DFT results

## CaRu₃SnGe in P6̄m2, #187
DFT-PBEsol results
frequency of the lowest Γ-point optical mode (negative values denote imaginary frequencies): -144.1 cm^-1

## beta1-Ni₃Si, +1% [110] uniaxial strain
DFT-PBEsol results
frequency of the lowest Γ-point optical mode (negative values denote imaginary frequencies): 203.1 cm^-1

## Ba₂VO₄ in I4/mmm, #139, (100)-plane biaxial strain: +2%
DFT-PBEsol results
frequency of the lowest Γ-point optical mode (negative values denote imaginary frequencies): 95.40 cm^-1

## TaVPd2 in P4mm
PET-MAD-S 1.6 (machine-learned potential) results
frequency of the lowest Γ-point optical mode (negative values denote imaginary frequencies): 128.7 cm^-1

## ScNbS₄ in P2/c, #13
PET-MAD-S 1.6 (machine-learned potential) results
frequency of the lowest Γ-point optical mode (negative values denote imaginary frequencies): 87.98 cm^-1

## AuInPd2 in P4mm
MACE-MPA-0 (machine-learned potential) results
frequency of the lowest Γ-point optical mode (negative values denote imaginary frequencies): 76.96 cm^-1

## Ge₅HfN₈ in R3̄m, #166
PET-MAD-S 1.6 (machine-learned potential) results
frequency of the lowest Γ-point optical mode (negative values denote imaginary frequencies): 98.05 cm^-1
mean κ_lat (T = 300 K): 12.15 W/m-K
in-plane (⊥ c) lattice thermal conductivity at 300 K: 9.925 W/m-K
κL,c(300 K): 16.59 W/m-K
κl,avg (300 K, no isotope scattering): 12.49 W/m-K

## PbSn₂ZnS₄ in Cm, #8, (100)-plane biaxial strain: -1.5%
DFT-r2SCAN results
frequency of the lowest Γ-point optical mode (negative values denote imaginary frequencies): 45.87 cm^-1
average high-frequency dielectric constant: 9.133
directionally averaged long-wavelength refractive index: 3.022